crystal  system  method  remark  initial-state O 1s core-level shift (CLS) from the mean O binding energy in the defect-free film [eV]  initial-state O 1s core-level binding energy shift relative to the same atom in the defect-free structure [eV]
amorphous In-Ga oxide (In:Ga = 1:5)  O atom (bonded to 3 Ga; to 4 Ga without the defect; 2.93 Å from the defect) at an O vacancy holding two H (charge +2; as one H on metal and a hydroxyl; the missing O was bonded to 3 Ga; nearest metals Ga at 1.8 Å, Ga at 2.1 Å, Ga at 2.1 Å, Ga at 3.1 Å and Ga at 3.6 Å)  r²SCAN  not checked against measurements; a learned potential made the glass; without the cell's charged background, about 0.2 eV higher per unit of positive charge; with the core hole its sign may differ  0.45  0.37
indium gallium oxide (amorphous, 2 In per 1 Ga)  O atom (bonded to 2 In and 1 Ga; 3.81 Å from the defect) at interstitial H (charge -1; as a hydroxyl; nearest metals In at 2.8 Å, In at 2.9 Å, Ga at 2.9 Å, In at 3.0 Å and In at 3.1 Å)  r²SCAN  not checked against measurements; a learned potential made the glass; metals trap two of the electrons, and in HSE06 such forms are almost never as stable as charge +1; includes a lasting rearrangement of the glass; without the cell's charged background, about 0.2 eV higher per unit of positive charge; with the core hole its sign may differ  0.62  0.25